Simulation summary

Within r2SCAN+D3(BJ), neutral antisite Nb on the Mo sublattice (next to 3 S and 3 Se) in Mo3 Nb2 S7 Se3 (Cm) (45-site supercell, all Δμ = 0 relative to the elemental phases) is found to have a formation energy E_f of -0.67 eV.

The neutral Cu interstitial in Cd1 Pb1 Se4 Sn2 (P-1) (32-site supercell, all Δμ = 0 relative to the elemental phases) was studied in GAM (remark: doubtful: it includes the strain energy of another functional's geometry), where its formation energy E_f equals 1.86 eV.

Within HSE06, the neutral H interstitial in As1 La4 Te7 (P-4m2) (24-site supercell, all Δμ = 0 relative to the elemental phases) (remark: doubtful: it includes the strain energy of another functional's geometry) is found to have a formation energy E_f of 1.46 eV.

The neutral H interstitial in Heusler ZrAu2In (32-site supercell, all Δμ = 0 relative to the elemental phases) was studied in MACE-MPA-0 (machine-learned potential), where its formation energy E_f equals 0.74 eV.